La2Fe2CoPtB4 [C222, #21], +0.75% uniaxial strain along [001] by PET-MAD-S 1.6 (machine-learned potential) -> ΔE vs. the undeformed cell 0.554 meV/atom, σ (uniaxial, tension positive) 1.649 GPa
W4Ru2CoCu [Amm2], +1% uniaxial strain along [001] by PBEsol (remark: doubtful) -> ΔE vs. the undeformed cell 1.246 meV/atom